DFT (r2SCAN) gives an I_Se center in scandium selenide ScSe [I4/mmm] (under -1.6% of biaxial strain in the (001) plane, 1 in 16) an electronic density of states near the Fermi level (within about 0.4 eV) of 0.588 states/eV per atom.
DFT (PBEsol) predicts that a neutral Zrᵢ center in zirconium tungsten nitride ZrWN₂ [P6̄m2] (32-atom cell) has an electronic density of states near the Fermi level (within about 0.4 eV) of 0.400 states/eV per atom.
rSCAN predicts that a two-dimensional crystal of CIY has an electronic density of states near the Fermi level (within about 0.4 eV) of 0.236 states/eV per atom.
GFN1-xTB (tight binding) gives the niobium tungsten molybdenum sulfide Nb₂WMoS₈ [Pmm2] (remark: doubtful: it relaxed to a cell whose proportions differ from the given one's by over 8%) an electronic density of states near the Fermi level (within about 0.4 eV) of 0.510 states/eV per atom.
DFT (PBEsol) gives a Bi_Sn center (site 1 of 2) in Au-Ag-Sn compound Au₃Ag₃Sn₂ [P6̄m2] (16.7% Bi) (remark: doubtful) an electronic density of states near the Fermi level (within about 0.4 eV) of 0.318 states/eV per atom.
DFT (PBEsol) gives B substituting for C (site 2 of 2) in Hf4C3N [R-3m] (1 in 12) an electronic density of states near the Fermi level (within about 0.4 eV) of 0.149 states/eV per atom.
DFT (PBEsol) predicts that the tantalum niobium molybdenum arsenide TaNb₂MoAs₈ [Cm] has an electronic density of states near the Fermi level (within about 0.4 eV) of 0.289 states/eV per atom.
DFT-LDA gives a neutral Ru_Ir center (site 2 of 2) in titanium ruthenium iridium oxide TiRuIr₂O₈ [Pmmm] (24-atom cell) an electronic density of states near the Fermi level (within about 0.4 eV) of 0.515 states/eV per atom and a largest atomic spin magnetic moment of 0.001 μ_B.
DFT (PBEsol) predicts that Hf substituting for In (site 2 of 2) in In2GaSb3 [P3m1] (1 in 8) has an electronic density of states near the Fermi level (within about 0.4 eV) of 0.266 states/eV per atom.
DFT (PBE) predicts that Cu₂FI [P3m1] (remark: doubtful) has an electronic density of states near the Fermi level (within about 0.4 eV) of 0.098 states/eV per atom.
DFT (PBEsol) gives a neutral v_Fe center in Y-Sc-Fe compound YScFe₄ [F4̄3m] (24-atom cell) an electronic density of states near the Fermi level (within about 0.4 eV) of 1.044 states/eV per atom, a degree of spin polarisation around E_F of -17.64 %, a net spin magnetic moment per cell of 19.94 μ_B and a largest atomic spin magnetic moment of 1.680 μ_B.
DFT (r2SCAN) predicts that α-ThSi2-type LaSi₂ has an electronic density of states near the Fermi level (within about 0.4 eV) of 0.434 states/eV per atom.